DFT results

formula	symmetry	system	method	remark	result
C40 chromium disilicide	-	Nb_Si, 1-in-18 replacement	r²SCAN+SOC	doubtful: it includes the strain energy of another functional's geometry	substitution energy 2.30 eV
Hf3Zr2TaN6	P3m1, No. 156	-	r2SCAN	-	density of states within about 0.4 eV of the Fermi level 0.268 states/eV per atom
Y2S2Se	Immm, No. 71	(100) surface plane, film thickness 12.0 Å	MVS	-	calculated smallest direct gap 2.067 eV
PtTe	P63/mmc, No. 194	-	r2SCAN	-	formation energy -0.20 eV per atom
MgNiSi	Pnma, No. 62	-	PET-OMat-S (machine-learned potential)	-	volume 14.3 Å³ per atom
AuGaSe2	Pna21	(010) surface, 8.5 Å film	LDA	-	electron affinity 3.98 eV
Ti2PdSi2	C2/m, No. 12	Si_Pd^{0}, 30-site supercell, all Δμ = 0 relative to the elemental phases	BEEF-vdW	doubtful: it includes the strain energy of another functional's geometry	formation energy 1.01 eV
langasite-type Sr3Al3Si2NbO14	-	-	r2SCAN	doubtful	hole mass (harmonic mean over directions) 2.841 m_e